DFT results

We ran PBEsol+DMFT on Cs substituting for Ba in BaMgLaRuO6 (space group I-4) (1 in 4) (remark: not the ground state) and found that its largest lasting magnetic moment of any d shell in the paramagnetic regime is 2.112 μ_B and its max. instantaneous d moment is 2.502 μ_B.

When silicon incorporated on the germanium sublattice in hexagonal MnCoGe (space group P63/mmc) (on 1 of 12 sublattice sites) is calculated with PBEsol+DMFT, the largest lasting magnetic moment of any d shell in the paramagnetic regime is 3.112 μ_B and the max. instantaneous d moment is 3.360 μ_B.

We ran PBEsol+DMFT on CoPt3Ni3 (space group Cm) and found that its largest lasting magnetic moment of any d shell in the paramagnetic regime is 1.480 μ_B, its max. instantaneous d moment is 1.892 μ_B and its m*/m_band is 2.665.

When a thin (111)-oriented layer of VRu3 (thickness ≈ 9 Å) is calculated with PBEsol+DMFT, the largest lasting magnetic moment of any d shell in the paramagnetic regime is 0.178 μ_B, the max. instantaneous d moment is 1.883 μ_B and the m*/m_band is 1.215.

When a (001) film of Ru2Co3 (about 13 Å thick ({110} on the underlying cubic axes)) is calculated with PBEsol+DMFT, the largest lasting magnetic moment of any d shell in the paramagnetic regime is 0.738 μ_B, the max. instantaneous d moment is 1.637 μ_B and the m*/m_band is 1.888.

When a V5Se4(101) slab (space group I4/m) (6.2 Å thin film) is calculated with PBEsol+DMFT, the largest lasting magnetic moment of any d shell in the paramagnetic regime is 0.986 μ_B, the max. instantaneous d moment is 2.204 μ_B and the m*/m_band is 1.681.

We ran PBEsol+DMFT on a neutral niobium vacancy defect in half-Heusler NbCoGe (48-atom simulation cell) and found that its largest lasting magnetic moment of any d shell in the paramagnetic regime is 0.276 μ_B and its max. instantaneous d moment is 1.723 μ_B.

When a ZrNiGe(100) slab (space group Pnma) (6.5 Å thin film) is calculated with PBEsol+DMFT, the largest lasting magnetic moment of any d shell in the paramagnetic regime is 0.053 μ_B, the max. instantaneous d moment is 1.028 μ_B and the m*/m_band is 1.101.

We ran PBEsol+DMFT on TiNi4P2 (space group P42/mnm) and found that its largest lasting magnetic moment of any d shell in the paramagnetic regime is 0.226 μ_B and its max. instantaneous d moment is 1.632 μ_B.

When Pd6In2SnSb (space group Pmm2) is calculated with PBEsol+DMFT, the largest lasting magnetic moment of any d shell in the paramagnetic regime is 0.017 μ_B, the max. instantaneous d moment is 0.683 μ_B and the m*/m_band is 1.017.

When a BaPdAs(11-20) slab (space group P-6m2) (10.8 Å thin film) is calculated with PBEsol+DMFT, the largest lasting magnetic moment of any d shell in the paramagnetic regime is 0.031 μ_B, the max. instantaneous d moment is 0.665 μ_B and the m*/m_band is 1.007.

When a Ti4SnTe8(001) slab (space group F-43m) (11.2 Å thin film) is calculated with PBEsol+DMFT, the largest lasting magnetic moment of any d shell in the paramagnetic regime is 0.509 μ_B, the max. instantaneous d moment is 1.662 μ_B and the m*/m_band is 1.447.